Formula & System & Functional & Remark & Al–N distance for the scissile bond (attacked to departing atom) [Å] & Al–Cl_mol distance at the attacked Al [Å] & Cl(molecule)–H(transferred) distance [Å] & Separation between the departing nitrogen and the hydrogen being transferred [Å] \\
\hline
a-Al3O3N & reaction Al-N + HCl → Al-Cl + H-N of one molecule with one Al-N bond, at one 1.87 Å bond picked for a low transition state, with the attacked Al bonded to 2 O and 2 N, and the leaving N to 4 Al at angles of 82°, 110° and 156° to the bond, in the product & r²SCAN+rVV10 & a learned potential made the glass; other bonds change too; the molecule falls apart with no barrier & 2.47 & 2.40 & 2.26 & 1.02 \\